Density: theory against experiment

rhombohedral Bi2Te3 (R-3m): calculated: DFT-r2SCAN 7.28 g/cm³; DFT-HSE06 7.31 g/cm³; r2SCAN+D3 7.59 g/cm³ | lab: 7.86 g/cm³ (tetradymite structure, from X-ray cell)
BaFCl (P4/nmm): calculated: DFT-PBEsol 4.722 g/cm³; DFT (LDA) 4.842 g/cm³ | lab: 4.51 g/cm³ (tetragonal, 291 K)
Cu2ZnGeTe4 (I-42m): calculated: DFT-r2SCAN 5.919 g/cm³; DFT (LDA) 6.285 g/cm³; DFT-HSE06 5.85 g/cm³ | lab: 6.067 g/cm³ (stannite, 300 K, X-ray)
nitronium nitrate (N2O5) (P63/mmc): calculated: r2SCAN+D4 2.21 g/cm³; r2SCAN+rVV10 2.27 g/cm³; HSE06+D3 2.135 g/cm³ | lab: 2.05 g/cm³ (hexagonal, 288 K); 2 g/cm³ (hexagonal, 291 K)
sofiite (Zn2(SeO3)Cl2): calculated: r2SCAN+D4 3.74 g/cm³; r2SCAN+rVV10 3.78 g/cm³ | lab: 3.64 g/cm³ (α, orthorhombic, calculated from X-ray cell)
bixbyite Nd2O3: calculated: DFT-HSE06 6.5 g/cm³; DFT-r2SCAN 6.47 g/cm³; r2SCAN0 6.53 g/cm³ | lab: 6490 kg/m³, or 6.49 g/cm³ (cubic); 6.29 g/cm³ (C, phase obtained by shock compression); 6.63 g/cm³ (bixbyite); 6.515 g/cm³ (cubic)
K2S5 (P212121): calculated: r2SCAN+rVV10 2.23 g/cm³ | lab: 2.13 g/cm³; 2.128 g/cm³
Co2N (Pnnm): calculated: DFT-PBEsol 8.284 g/cm³; r2SCAN+rVV10 8.05 g/cm³; DFT-r2SCAN 7.97 g/cm³ | lab: 7.66 g/cm³ (X-ray density)